Calculated properties

[r2SCAN ΔSCF] amorphous oxide of In and Ga in the atomic ratio 1:2, O atom (neighbours Ga at 1.84 Å (which has 4 O), Ga at 1.88 Å (4 O), Ga at 2.00 Å (6 O)), melt-quench model no. 8, without defects (remark: not checked against measurements; a learned potential made the glass): core-level O 1s binding-energy shift (relative to its element's mean in the defect-free film) = 0.36 eV
[LAK ΔSCF on r2SCAN geometries] amorphous In-Ga-Zn-O (In:Ga:Zn = 4:1:1), O atom (of a hydroxyl; neighbours In at 2.11 Å (which has 6 O), In at 2.29 Å (6 O), In at 2.38 Å (6 O); H at 0.980 Å; 0.98 Å from the defect) at interstitial H (charge +1; as a hydroxyl; nearest metals In at 2.4 Å, In at 2.6 Å, In at 2.7 Å, Ga at 2.8 Å and Ga at 2.8 Å) (remark: a learned potential made the glass; includes a lasting rearrangement of the glass; without the cell's charged background, about 0.2 eV higher per unit of positive charge): core-level O 1s binding-energy shift (relative to its element's mean in the defect-free film) = 1.26 eV
[LAK ΔSCF on r2SCAN geometries] amorphous oxide of Ga and Zn in the atomic ratio 1:1, O atom (neighbours Ga at 1.85 Å (which has 4 O), Ga at 1.86 Å (5 O), Zn at 2.00 Å (4 O); 1.65 Å from the defect) at an O vacancy (charge +2; the missing O was bonded to 2 Ga and 1 Zn; nearest metals Zn at 1.8 Å, Ga at 2.0 Å, Ga at 2.4 Å, Ga at 3.0 Å and Zn at 3.2 Å) (remark: not checked against measurements; a learned potential made the glass; without the cell's charged background, about 0.2 eV higher per unit of positive charge): core-level O 1s binding-energy shift (relative to its element's mean in the defect-free film) = 0.33 eV
[LAK ΔSCF on r2SCAN geometries] amorphous oxide of In and Ga in the atomic ratio 2:1, O atom (of a hydroxyl; neighbours In at 2.15 Å (which has 5 O), In at 2.18 Å (7 O), In at 2.32 Å (5 O); H at 1.006 Å; 1.01 Å from the defect) at interstitial H (charge -1; as a hydroxyl; nearest metals Ga at 2.4 Å, In at 2.5 Å, In at 2.7 Å, In at 2.7 Å and In at 2.8 Å) (remark: a learned potential made the glass; metals trap two of the electrons, and in HSE06 such forms are almost never as stable as charge +1; without the cell's charged background, about 0.2 eV higher per unit of positive charge): core-level O 1s binding-energy shift (relative to its element's mean in the defect-free film) = 0.73 eV